First-principles data

Formula	Space group	System	Functional	Remark	Result
tetragonal FePt2Ni	#123	biaxial ε∥ = +2%, (110) plane	MACE-MPA-0 (machine-learned potential)	-	strain energy per atom 12.18 meV/atom; mean in-plane stress σ∥ (positive = tensile) 7.027 GPa
hexagonal MnB2	#191	biaxial ε∥ = +1.5%, (0001) plane	PET-OMat-S (machine-learned potential)	-	strain energy per atom 7.732 meV/atom; mean in-plane stress σ∥ (positive = tensile) 10.77 GPa
α-KHF2	#140	under uniaxial strain of +0.75% in the [110] direction	PBEsol	-	strain energy per atom 0.020 meV/atom; tension-positive uniaxial stress 0.410 GPa
rhombohedral Sc3GaO6	#146	under uniaxial strain of +2.4% in the [1-100] direction	MACE-MPA-0 (machine-learned potential)	-	strain energy per atom 4.022 meV/atom; tension-positive uniaxial stress 4.634 GPa
cubic AlF3	-	biaxial ε∥ = -1%, (001) plane	LDA	-	strain energy per atom 3.332 meV/atom; mean in-plane stress σ∥ (positive = tensile) -3.986 GPa
monoclinic MnZnSe2	#12	biaxial ε∥ = -2%, (001) plane	PET-OMat-S (machine-learned potential)	-	strain energy per atom 6.167 meV/atom; mean in-plane stress σ∥ (positive = tensile) -2.502 GPa
β-quartz SiO2	-	biaxial ε∥ = +1%, (0001) plane	BKS (force field)	-	strain energy per atom 1.336 meV/atom; mean in-plane stress σ∥ (positive = tensile) 1.548 GPa
hexagonal ordered Ta0.5Nb0.5N	#187	+3.6% strain along [1-100], no Poisson relaxation	WC	-	strain energy per atom 26.07 meV/atom; tension-positive uniaxial stress 20.87 GPa
tetragonal BaPb2Sn3O9	#123	under uniaxial strain of +3% in the [110] direction	SevenNet-l3i5 (machine-learned potential)	-	strain energy per atom 7.917 meV/atom; tension-positive uniaxial stress 5.895 GPa
tetragonal ordered Ba0.5Ca0.5Hf0.5Zr0.5O3	#82	+1% biaxial strain in (100), no Poisson relaxation	MACE-MPA-0 (machine-learned potential)	-	strain energy per atom 3.336 meV/atom; mean in-plane stress σ∥ (positive = tensile) 3.666 GPa
wurtzite BP	-	under uniaxial strain of -1.5% in the [11-20] direction	MACE-MPA-0 (machine-learned potential)	-	strain energy per atom 2.256 meV/atom; tension-positive uniaxial stress -4.084 GPa
trigonal WSSe	#164	+2% biaxial strain in (0001), no Poisson relaxation	PET-MAD-S 1.6+D3(BJ) (machine-learned potential)	-	strain energy per atom 13.22 meV/atom; mean in-plane stress σ∥ (positive = tensile) 5.325 GPa
monoclinic BeGa2O4	#11	biaxial ε∥ = +2.4%, (001) plane	GFN1-xTB (tight binding)	-	strain energy per atom 7.756 meV/atom; mean in-plane stress σ∥ (positive = tensile) 4.304 GPa
tetragonal YSc2N3	#139	biaxial ε∥ = +2.4%, (001) plane	BLYP	-	strain energy per atom 14.61 meV/atom; mean in-plane stress σ∥ (positive = tensile) 7.272 GPa
tetragonal CaMnPb2	#119	biaxial ε∥ = -1%, (001) plane	SevenNet-l3i5 (machine-learned potential)	-	strain energy per atom 0.894 meV/atom; mean in-plane stress σ∥ (positive = tensile) -0.533 GPa
trigonal ordered Ge0.25Si0.75	#156	biaxial ε∥ = +1.2%, (0001) plane	Tersoff (force field)	-	strain energy per atom 3.758 meV/atom; mean in-plane stress σ∥ (positive = tensile) 2.397 GPa
trigonal Cd2AsBr	#156	biaxial ε∥ = +1%, (0001) plane	PBEsol	-	strain energy per atom 1.440 meV/atom; mean in-plane stress σ∥ (positive = tensile) 0.865 GPa
BaSrAu10	P6/mmm	+0.8% uniaxial strain along [0001]	PBEsol+D3(BJ)	doubtful: it includes the strain energy of another functional's geometry	strain energy per atom 1.617 meV/atom
orthorhombic PtCuAsS2	#36	under uniaxial strain of -2.4% in the [010] direction	r²SCAN	-	strain energy per atom 3.894 meV/atom; tension-positive uniaxial stress -2.992 GPa
hexagonal Ge3C	#186	biaxial ε∥ = +1.5%, (0001) plane	MACE-MPA-0 (machine-learned potential)	-	strain energy per atom 4.305 meV/atom; mean in-plane stress σ∥ (positive = tensile) 2.676 GPa
cubic perovskite SrTiO3	-	+1.5% strain along [111], no Poisson relaxation	PBEsol	-	strain energy per atom 2.467 meV/atom; tension-positive uniaxial stress 4.829 GPa
tetragonal InBN2	#115	under uniaxial strain of +1.5% in the [110] direction	PBE+D3(BJ)	-	strain energy per atom 1.379 meV/atom; tension-positive uniaxial stress 3.121 GPa
orthorhombic HfZr3Ti2N6	#38	biaxial ε∥ = -3%, (001) plane	PBEsol	-	strain energy per atom 45.38 meV/atom; mean in-plane stress σ∥ (positive = tensile) -23.64 GPa
rhombohedral ordered Si0.5Ge0.5	#166	-1.5% biaxial strain in (11-20), no Poisson relaxation	MACE-MPA-0 (machine-learned potential)	-	strain energy per atom 6.050 meV/atom; mean in-plane stress σ∥ (positive = tensile) -3.092 GPa